First-principles data

monoclinic ordered Ta2.5Nb2.5W in C2/m
functional: r2SCAN meta-GGA
N(EF) with SOC: 1.08 per eV per atom
cohesive energy with SOC: 7.08 eV/atom

tetragonal AuAgY in P4/mmm
functional: r2SCAN meta-GGA
N(EF) with SOC: 0.36 per eV per atom

monoclinic Rb6I2BrCl2 in C2/m
functional: r2SCAN+rVV10
N(EF) with SOC: 0.05 per eV per atom

tetragonal SnGaMg6 in P4/mmm
functional: r2SCAN meta-GGA
N(EF) with SOC: 0.35 per eV per atom

monoclinic GaAuNb in P2_1/m
functional: r2SCAN meta-GGA
N(EF) with SOC: 0.34 per eV per atom

monoclinic Zr5Hf2Sc2 in C2/m
functional: r2SCAN meta-GGA
N(EF) with SOC: 1.37 per eV per atom
cohesive energy with SOC: 5.27 eV/atom

hexagonal AuZr6Sb2 in P-62m
functional: r2SCAN meta-GGA
N(EF) with SOC: 0.61 per eV per atom

cubic SnCu6Y12 in Im-3
functional: r2SCAN meta-GGA
N(EF) with SOC: 0.75 per eV per atom

orthorhombic PdIrCo in Pmmn
functional: r2SCAN meta-GGA
N(EF) with SOC: 0.97 per eV per atom

triclinic Ga2CuPt in P-1
functional: r2SCAN meta-GGA
N(EF) with SOC: 0.28 per eV per atom

orthorhombic Rh5W3 in Amm2
functional: r2SCAN meta-GGA
N(EF) with SOC: 0.78 per eV per atom
cohesive energy with SOC: 6.32 eV/atom

SrNi2Sb2 in P4/nmm
functional: r2SCAN meta-GGA
N(EF) with SOC: 0.61 per eV per atom

tetragonal ZnIr2TiLa in I-4m2
functional: r2SCAN meta-GGA
N(EF) with SOC: 0.52 per eV per atom
cohesive energy with SOC: 5.27 eV/atom

tetragonal Al9Pt2Y in I4_1/amd
functional: r2SCAN meta-GGA
N(EF) with SOC: 0.37 per eV per atom
cohesive energy with SOC: 4.45 eV/atom

monoclinic Sn2Ba3Ge4 in C2/m
functional: r2SCAN meta-GGA
N(EF) with SOC: 0.06 per eV per atom

cubic AuPdTiMg in F-43m
functional: r2SCAN meta-GGA
N(EF) with SOC: 0.76 per eV per atom